When SrHfVO5 [C2/c] is calculated with r2SCAN+U shifted to the HSE06 gap, the computed excess of the optical onset over the energy gap is 0.33 eV, the E_onset (direct absorption, α = 10/μm) is 5.46 eV, the 589 nm absorption coefficient due to k-conserving transitions is 0.00 per μm and the ideal PCE at 0.5 μm absorber thickness (direct transitions only) is 5.6 %.
We ran r2SCAN+rVV10 shifted to the HSE06 gap on BaSb2S4 [P21/c] and found that its computed excess of the optical onset over the energy gap is 0.15 eV, its E_onset (direct absorption, α = 10/μm) is 2.71 eV, its 589 nm absorption coefficient due to k-conserving transitions is 0.00 per μm and its ideal PCE at 0.5 μm absorber thickness (direct transitions only) is 14.7 %.
When BaLi3P2 [C2/m, monoclinic] is calculated with r2SCAN shifted to the HSE06 gap, the computed excess of the optical onset over the energy gap is 0.67 eV, the E_onset (direct absorption, α = 10/μm) is 2.61 eV, the 589 nm absorption coefficient due to k-conserving transitions is 7.0 per μm and the ideal PCE at 0.5 μm absorber thickness (direct transitions only) is 17.6 %.
We ran r2SCAN+rVV10 shifted to the HSE06 gap on (CH3NH3)2NaRuCl6 [C2/m, monoclinic] and found that its computed excess of the optical onset over the energy gap is 0.12 eV, its E_onset (direct absorption, α = 10/μm) is 4.69 eV, its 589 nm absorption coefficient due to k-conserving transitions is 0.00 per μm and its ideal PCE at 0.5 μm absorber thickness (direct transitions only) is 6.1 %.
We ran r2SCAN+rVV10 shifted to the HSE06 gap on Sn2InI5 [I4/mcm, tetragonal] and found that its computed excess of the optical onset over the energy gap is 0.52 eV, its E_onset (direct absorption, α = 10/μm) is 2.75 eV, its 589 nm absorption coefficient due to k-conserving transitions is 0.032 per μm and its ideal PCE at 0.5 μm absorber thickness (direct transitions only) is 12.5 %.
When CuAg2CeCl8 [P-1, triclinic] is calculated with r2SCAN+rVV10 shifted to the HSE06 gap, the computed excess of the optical onset over the energy gap is 0.02 eV, the E_onset (direct absorption, α = 10/μm) is 1.64 eV, the 589 nm absorption coefficient due to k-conserving transitions is 29 per μm and the ideal PCE at 0.5 μm absorber thickness (direct transitions only) is 29.9 %.
We ran r2SCAN+rVV10 shifted to the HSE06 gap on C4H12I5N [C2/c, monoclinic] and found that its computed excess of the optical onset over the energy gap is 0.00 eV, its E_onset (direct absorption, α = 10/μm) is 2.03 eV and its ideal PCE at 0.5 μm absorber thickness (direct transitions only) is 23.8 %.
We ran r2SCAN+rVV10 shifted to the HSE06 gap on PaPb2Na3Te6 [C2/m, monoclinic] and found that its computed excess of the optical onset over the energy gap is 0.35 eV, its E_onset (direct absorption, α = 10/μm) is 2.33 eV, its 589 nm absorption coefficient due to k-conserving transitions is 0.60 per μm and its ideal PCE at 0.5 μm absorber thickness (direct transitions only) is 17.1 %.
When MgTi2VO6 [R3] is calculated with r2SCAN+U shifted to the HSE06 gap, the computed excess of the optical onset over the energy gap is 0.13 eV, the E_onset (direct absorption, α = 10/μm) is 1.72 eV, the 589 nm absorption coefficient due to k-conserving transitions is 31 per μm and the ideal PCE at 0.5 μm absorber thickness (direct transitions only) is 25.4 %.
When Ca5As2OS [Cmc21, orthorhombic] is calculated with r2SCAN shifted to the HSE06 gap, the computed excess of the optical onset over the energy gap is 0.01 eV, the E_onset (direct absorption, α = 10/μm) is 2.93 eV, the 589 nm absorption coefficient due to k-conserving transitions is 2.9 per μm and the ideal PCE at 0.5 μm absorber thickness (direct transitions only) is 23.2 %.
When PtTl2BrCl5 [I4mm, tetragonal] is calculated with r2SCAN+rVV10 shifted to the HSE06 gap, the computed excess of the optical onset over the energy gap is 0.86 eV, the E_onset (direct absorption, α = 10/μm) is 3.55 eV, the 589 nm absorption coefficient due to k-conserving transitions is 0.00 per μm and the ideal PCE at 0.5 μm absorber thickness (direct transitions only) is 5.8 %.
We ran r2SCAN+rVV10 shifted to the HSE06 gap on Sr5Sb4 [Cmce] and found that its computed excess of the optical onset over the energy gap is 0.43 eV, its E_onset (direct absorption, α = 10/μm) is 2.31 eV, its 589 nm absorption coefficient due to k-conserving transitions is 5.4 per μm and its ideal PCE at 0.5 μm absorber thickness (direct transitions only) is 12.8 %.